DFT results

[PET-MAD-S 1.6 (machine-learned potential)] SnGe2SiO8 in Cmm2: bulk elastic modulus = 243 GPa
[r²SCAN] Cd2SeTe in R3m, on the lattice of Hg2SeTe: calculated minimum direct energy gap = 0.611 eV
[PET-OMat-S (machine-learned potential)] InNa3 in No. 225: lowest ω_opt(Γ) (< 0 if imaginary) = 79.21 1/cm
[PBEsol+D3(BJ)] SiCO4 in P2, +4.5% biaxial strain in the (001) plane, other dimensions held: calculated E_gap = 5.8 eV
[r²SCAN] Mg14ZnSb in P-6m2: formation energy from the elements = 0.0 eV per atom
[GGA-PBE] TiHfMgSrO6 in No. 47: CBM effective mass = 0.42 m0
[GGA-PBE] TiNbHf2O8 in No. 111, uniaxially strained by +1.6% along [001], zero transverse strain: largest local spin magnetic moment μ_spin = 0.739 Bohr magnetons, strain-induced change in total energy = 3.454 meV per atom, uniaxial stress (tension positive) = 6.919 GPa
[GGA-PBEsol] ordered Sn0.125Si0.875 in No. 215 (remark: doubtful: the gap is so narrow that the bands may be crossed or inverted): calculated E_gap = 0.1 eV
[PET-OMat-S (machine-learned potential)] SnPtY in No. 216 (remark: without LO-TO splitting): highest Γ-point phonon frequency = 153 1/cm
[PET-OMat-S (machine-learned potential)] PdCo2Si6 in No. 164: lowest ω_opt(Γ) (< 0 if imaginary) = 74.55 1/cm
[GGA-PBEsol] PtCs2H6 in No. 225: static dielectric constant ε_0 = 6
[PET-OMat-S (machine-learned potential)] NiPtCoFe in No. 47: formation energy from the elements = -0.2 eV per atom
[GGA-PBEsol] PtCo4Ge in No. 187: volume per atom = 12 Å^3/atom
[GGA-PBE] VTi3O8 in No. 21, under uniaxial strain of -2% in the [100] direction: magnetic moment per atom = 0.1 μB/atom
[GGA-PBE] lithium metaniobate (LiNbO3) in No. 12, -0.75% (010) biaxial strain (remark: doubtful): CBM effective mass = 3.93 m0
[GGA-PBE] In4Ga3BN8 in Pm: theoretical density = 6.307 g cm⁻³, average nearest-neighbour interatomic distance = 1.918 Å, unit-cell parameter a = 5.797 Å, unit-cell parameter b = 3.337 Å, length of lattice vector c = 10.77 Å, angle β between the conventional lattice vectors a and c = 91.10 °
[GGA-PBE] GaAlAsBi in No. 25, under uniaxial strain of +1% in the [001] direction: volume per atom = 28 Å^3/atom
[GGA-PBEsol] InGaSSe, sheet, +0.5% biaxial strain in its plane: calculated E_gap = 1.3 eV
[r²SCAN] TiZrHfN3 in No. 156, +1.6% (0001) biaxial strain: electronic density of states near the Fermi level (within about 0.4 eV) = 0.351 states/eV per atom, strain-induced change in total energy = 8.656 meV per atom, mean in-plane normal stress in the tension-positive convention = 7.755 GPa
[GGA-PBEsol] SnPb3TeSe3 in Cm: formation energy from the elements = -0.5 eV per atom
[GGA-PBE] Ga15In2Co5Tb6 in No. 12: formation energy from the elements = -0.4 eV per atom
[AM05] bismuth ruthenium oxide (Bi2Ru2O7) in No. 227, -1.5% (110) biaxial strain: calculated E_gap = 0.0 eV
[GGA-PBEsol] ordered Cd0.5Hg0.5S in No. 156, under uniaxial strain of +2% in the [11-20] direction: volume per atom = 25 Å^3/atom
[GGA-PBE] VNbO4 in Pmma, +3% uniaxial strain along [010], other dimensions held: average nearest-neighbour interatomic distance = 1.886 Å, shortest bond length from V to its first coordination sphere = 1.794 Å, longest V bond length in the first coordination shell = 2.091 Å
[GGA-PBEsol] CuScSn2O6 in Amm2: formation energy from the elements = -1.6 eV per atom
[PET-OMat-S (machine-learned potential)] AlIn3P4 in P-43m: formation energy from the elements = -0.3 eV per atom
[GGA-PBEsol] In3Cu5O4 in C2/m: unit-cell parameter a = 10.16 Å, unit-cell parameter b = 5.829 Å, length of lattice vector c = 7.665 Å, theoretical density = 6.205 g cm⁻³, average nearest-neighbour interatomic distance = 1.978 Å, angle β between the conventional lattice vectors a and c = 121.2 °
[GGA-PBEsol] Zn5Sr in No. 191: formation energy from the elements = -0.2 eV per atom
[GGA-PBE] WSSe, sheet, +1.5% biaxial strain in its plane: calculated minimum direct energy gap = 1.641 eV
[PBE+D3(BJ)] AlB3N2P2 in No. 156, +2.4% (0001) biaxial strain: volume per atom = 11 Å^3/atom
[HSE03] AlBAs2 in No. 156: calculated E_gap = 0.7 eV
[PET-MAD-S 1.6 (machine-learned potential)] ordered ZnSe0.25Te0.75 in No. 121: bulk elastic modulus = 50 GPa